At the r2SCAN meta-GGA level, wurtzite CdS (P63mc) with Ga on 2.78% of the Cd sites (5.5×10²⁰ cm⁻³) (periodic array of neutral dopants, at the undoped r2SCAN+rVV10 lattice) (remark: the same calculation in HSE06 missed its lab check) shows a change in optical m* on switching on spin-orbit coupling for the pristine host in the rigid-band approximation (RBA) at the same n-type carrier density of 0.0 %.
At the r2SCAN meta-GGA level, Cl_Se-doped wurtzite CdSe (P63mc, 1.39% of Se sites, 2.4×10²⁰ cm⁻³) (periodically repeated neutral impurities, r2SCAN+rVV10 lattice of the pure host) (remark: the same calculation in HSE06 missed its lab check) shows a change in optical m* on switching on spin-orbit coupling for the pristine host in the rigid-band approximation (RBA) at the same n-type carrier density of 0.0 %.